Within r²SCAN+rVV10, Ga-substituted wurtzite Al₀.₆₇Sc₀.₃₃N (8.33% cation-site substitution) ((0001) film, in-plane biaxial strain +2%, a single quasi-random Al₂₈Sc₁₆Ga₄N₄₈ configuration) is found to have a mean basal-plane Born effective charge of Al (⊥ c) of 2.65 e, an average Born effective charge of Al along the c axis of 2.81 e, a mean basal-plane Born effective charge of Sc (⊥ c) of 2.99 e, an average Born effective charge of Sc along the c axis of 3.34 e, a mean basal-plane Born effective charge of Ga (⊥ c) of 2.67 e and an average Born effective charge of Ga along the c axis of 2.91 e.
Within rev-vdW-DF2, Cr(acac)3 adsorbed on bare Cu(111) (non-dissociative adsorption, θ = 0.67 nm⁻²) (remark: partly dissociated, with a bond stretched by over 18%) is found to have a shortest adsorbate–surface Cr–Cu distance of 2.67 Å.
Within RPBE, Al₃Ru₂ [I4/mmm] (Os₂Al₃ structure, under uniaxial tensile stress along [001]) (remark: not checked against measurements) is found to have an engineering tensile strain at peak stress of 17.5 %.
An O atom (bonded to 2 In and 1 Zn; 3.34 Å from the defect) at interstitial H (charge +1; as a hydroxyl; nearest metals Zn at 2.5 Å, Zn at 2.5 Å, In at 2.8 Å, In at 2.9 Å and In at 3.1 Å) in amorphous In-Zn mixed oxide with a molar In-to-Zn ratio of 1:1 was studied in HSE06 on r²SCAN geometries (remark: such values missed their lab check; a learned potential made the glass), where its ¹⁷O QCC (C_Q) equals 4.55 MHz.
Within B3LYP-D4/C-PCM with 12 explicit outer waters, [Fe(H₂P₂O₇)(H₂O)₄]⁺(aq) (octahedral, sextet, ligand bound by 2 phosphoryl O, protonated at phosphoryl O ×2; ligand, in any protonation state: pyrophosphate) is found to have an average Fe–O bond distance for coordinated phosphoryl groups of 2.021 Å, a Fe–water bond distance (avg.) of 2.041 Å, a number of H-bonds donated by the solute to the outer waters of 8 and a number of H-bonds accepted by the solute from the outer waters of 3.
Within transition-state theory on RPBE//r²SCAN+rVV10, the reaction O-H* + AlMe2(OiPr) → O-AlMe(OiPr)* + CH4 (first ligand exchange) on amorphous HfO2 with 6.7 OH per nm² (1.19 nm² cell) (remark: r2SCAN+rVV10 missed its lab check on barriers; one patch of a glass that a learned potential made) is found to have a log10 of the rate constant in s⁻¹ from the adsorbed state at 100 °C of -0.5, a log10 of the rate constant in s⁻¹ from the adsorbed state at 200 °C of 2.1, a log10 of the rate constant in s⁻¹ from the adsorbed state at 300 °C of 3.8 and a log10 of the rate constant in s⁻¹ from the adsorbed state at 400 °C of 5.0.
An O atom (neighbours Ga at 1.80 Å (which has 4 O), Zn at 1.91 Å (4 O), In at 2.21 Å (5 O); 3.5 Å from the defect) at an O vacancy holding one H (charge -1; as H on metal; the missing O was bonded to 2 In and 1 Ga; nearest metals Ga at 1.5 Å, In at 1.8 Å, In at 2.3 Å, Zn at 3.1 Å and Zn at 3.2 Å) in a-InGaZnO₄ (cooling rate 3 K/ps) was studied in LAK ΔSCF on r²SCAN geometries (remark: not checked against measurements; a learned potential made the glass; it may ionize in a larger cell; metals trap two of the electrons, and in HSE06 such forms are almost never as stable as charge +1; without the cell's charged background, about 0.2 eV higher per unit of positive charge), where its oxygen 1s core-level binding energy minus its mean value in the film without defects equals -0.31 eV.
An O atom (bonded to 1 In, 1 Ga and 1 Zn; 3.89 Å from the defect) at an O vacancy holding one H (charge +1; as H on metal; the missing O was bonded to 1 In and 2 Ga; nearest metals Ga at 1.8 Å, In at 1.9 Å, Ga at 2.2 Å, Ga at 3.6 Å and Ga at 3.7 Å) in amorphous In-Ga-Zn oxide (In:Ga:Zn = 1:2:1) was studied in HSE06 on r²SCAN geometries (remark: such values missed their lab check; a learned potential made the glass; includes a lasting rearrangement of the glass), where its ¹⁷O QCC (C_Q) equals 4.47 MHz.